1. La4SnGe3 [Cm], -1% (010) biaxial strain: TASK density of states within about 0.2 eV of the Fermi level 0.679 states/eV per atom
2. Ga2AlP2As [P-3m1], keeping the In2AlP2As lattice: PBEsol+SOC density of states within about 0.2 eV of the Fermi level 0.494 states/eV per atom
3. Nb3Mo5 [C2]: AM05 density of states within about 0.2 eV of the Fermi level 0.527 states/eV per atom
4. TiCuAl2 [R3m]: PBEsol density of states within about 0.2 eV of the Fermi level 0.413 states/eV per atom, shear modulus (Hill average) 54.42 GPa, Young's modulus (Hill average) 141.2 GPa, elastic constant C11 182.9 GPa, elastic constant C12 79.89 GPa, elastic constant C13 66.47 GPa
5. Pb4Ge3Sn [R3m]: rev-vdW-DF2 density of states within about 0.2 eV of the Fermi level 0.199 states/eV per atom
6. MgAg2 [C2/c]: N12 density of states within about 0.2 eV of the Fermi level 0.273 states/eV per atom
7. Zr4GaC2S [P-6m2]: r²SCAN density of states within about 0.2 eV of the Fermi level 0.246 states/eV per atom
8. LuZrZnCd [I4/mmm]: MS-PBEl density of states within about 0.2 eV of the Fermi level 0.903 states/eV per atom
9. EuLaZn3In [P3m1]: PBEsol density of states within about 0.2 eV of the Fermi level 1.349 states/eV per atom, spin polarisation near the Fermi level 37.70 %, shear modulus (Hill average) 23.75 GPa, Young's modulus (Hill average) 59.72 GPa, elastic constant C11 112.1 GPa, elastic constant C12 32.25 GPa
10. Y4TiAl5 [P4/mmm]: AM05 density of states within about 0.2 eV of the Fermi level 0.525 states/eV per atom, spin polarisation near the Fermi level -14.72 %, largest spin moment on one atom 0.527 μB
11. TiIrPtAu [Pmmm]: LDA density of states within about 0.2 eV of the Fermi level 0.427 states/eV per atom, mean Fermi velocity 2.796 10⁵ m/s
12. TiAuAl [Immm]: PBEsol density of states within about 0.2 eV of the Fermi level 0.854 states/eV per atom, shear modulus (Hill average) 60.37 GPa, Young's modulus (Hill average) 158.9 GPa, Drude plasma energy (mean over directions) 3.917 eV, resistivity times mean free path, ρλ (mean over directions) 11.62 10⁻¹⁶ Ω m², Poisson's ratio (Hill average) 0.316
13. W8Hg [I4/mmm], under uniaxial strain of +2.4% in the [001] direction: r²SCAN density of states within about 0.2 eV of the Fermi level 0.706 states/eV per atom, energy relative to the unstrained cell 9.118 meV/atom, uniaxial stress, positive in tension 7.404 GPa
14. LaY2In3 [P4/mmm]: HSE06 density of states within about 0.2 eV of the Fermi level 0.416 states/eV per atom
15. Ti2Mo2C3 [C2/m], keeping the Ti2Cr2C3 lattice: HISS density of states within about 0.2 eV of the Fermi level 0.252 states/eV per atom
16. BaIn2O2 [I41/amd], keeping the BaAu2O2 lattice: PBEsol+U density of states within about 0.2 eV of the Fermi level 0.633 states/eV per atom
17. In [Cmcm]: PBEsol density of states within about 0.2 eV of the Fermi level 0.467 states/eV per atom
18. SrCoSi6 [P4/mmm]: vdW-DF2 density of states within about 0.2 eV of the Fermi level 0.249 states/eV per atom
19. ZrAgAl2 [P4/mmm]: SCAN density of states within about 0.2 eV of the Fermi level 0.380 states/eV per atom, mean Fermi velocity 6.036 10⁵ m/s
20. ZrTiNi [P4/nmm], keeping the ZrTiPd lattice: SCAN density of states within about 0.2 eV of the Fermi level 1.101 states/eV per atom
21. Ag5Cu3 [P4/mmm], +0.75% uniaxial strain along [110]: HSE06 density of states within about 0.2 eV of the Fermi level 0.226 states/eV per atom, energy relative to the unstrained cell 0.288 meV/atom, uniaxial stress, positive in tension 0.642 GPa
22. A15 V3Sn: r2SCAN+SOC density of states within about 0.2 eV of the Fermi level 1.425 states/eV per atom
23. V6ZnSb [Pm-3]: r²SCAN density of states within about 0.2 eV of the Fermi level 1.587 states/eV per atom
24. Sn7Si [R3m], -0.75% (11-20) biaxial strain: r2SCAN+SOC density of states within about 0.2 eV of the Fermi level 0.040 states/eV per atom